Simulation summary

ScRhIr₂B [P4/mmm]
functional: r²SCAN
mean Sc Bader volume: 9.8 Å^3
mean Rh Bader volume: 16.3 Å^3
mean Ir Bader volume: 18.8 Å^3
mean B Bader volume: 5.5 Å^3

CaRuGa4 [Pmma]
functional: r²SCAN
mean Ca Bader volume: 13.9 Å^3
mean Ru Bader volume: 20.2 Å^3
mean Ga Bader volume: 18.9 Å^3

Li₂TlPdBr₆ [P1̄]
functional: HSE
calculated direct gap Eg^dir: 1.27 eV

CdSn2O2IBr [Cm]
functional: HSE
calculated energy band gap: 2.40 eV